Simulation summary

With r2SCAN+rVV10, we obtain for K3Bi2PuS6 (space group C2/m) a ΔE_f of -1.30 eV atom⁻¹.

With r2SCAN, we obtain for Sr2ZnPtO6 (space group C2/m) a ΔE_f of -1.80 eV atom⁻¹.

Calculations on YPt5Sb (space group P4/mmm) with r2SCAN yield a ΔE_f of -0.78 eV atom⁻¹.

With r2SCAN, we obtain for NbAgIn2 (space group P4/mmm) a ΔE_f of -0.02 eV atom⁻¹.

Calculations on scheelite-type CsTcO4 (space group I41/a) with r2SCAN yield a ΔE_f of -1.85 eV atom⁻¹.

Calculations on GdHSe (space group P-6m2) with r2SCAN yield a ΔE_f of -1.64 eV atom⁻¹.

Calculations on HfRh4Zn2Sn (space group P4/mmm) with r2SCAN yield a ΔE_f of -0.73 eV atom⁻¹.

Calculations on AgCuS2 (space group Pmmm) with r2SCAN yield a ΔE_f of -0.13 eV atom⁻¹.

Calculations on Y3ZnAl (space group Cmcm) with r2SCAN yield a ΔE_f of -0.33 eV atom⁻¹.

Calculations on In4CrBr7 (space group C2/m) with r2SCAN+U+rVV10 yield a ΔE_f of -0.80 eV atom⁻¹.

Calculations on Zr8Co2RhCu (space group C222) with r2SCAN yield a ΔE_f of -0.25 eV atom⁻¹.

With r2SCAN, we obtain for LaRhIr2Ga4 (space group R-3m) a ΔE_f of -0.70 eV atom⁻¹.

Calculations on Ba5Mg4Zn4 (space group I4/m) with r2SCAN yield a ΔE_f of -0.13 eV atom⁻¹.

Calculations on KNpVBr6 (space group P-31c) with r2SCAN+U+rVV10 yield a ΔE_f of -1.67 eV atom⁻¹.

Calculations on SrLaMnWO6 (space group I-4) with r2SCAN+U yield a ΔE_f of -2.84 eV atom⁻¹.

With r2SCAN, we obtain for SnP3O9 (space group P312) a ΔE_f of -2.14 eV atom⁻¹.

With r2SCAN, we obtain for MnPd4Pt (space group Cmmm) a ΔE_f of -0.29 eV atom⁻¹.

With r2SCAN+U, we obtain for NaNpF6 (space group Fm-3m) a ΔE_f of -3.43 eV atom⁻¹.

With r2SCAN, we obtain for La5Pb3P (space group P63/mcm) a ΔE_f of -1.07 eV atom⁻¹.

Calculations on Ni5Pt7 (space group C2/m) with r2SCAN yield a ΔE_f of -0.08 eV atom⁻¹.

With r2SCAN+U+rVV10, we obtain for NiCo2O6 (space group C2/m) a ΔE_f of -0.76 eV atom⁻¹.

Calculations on CaMg14Zr (space group P4/mmm) with r2SCAN yield a ΔE_f of 0.02 eV atom⁻¹.

Calculations on CrAlSi (space group Cm) with r2SCAN yield a ΔE_f of -0.15 eV atom⁻¹.

With r2SCAN, we obtain for KH5 (space group Imm2) a ΔE_f of -0.05 eV atom⁻¹.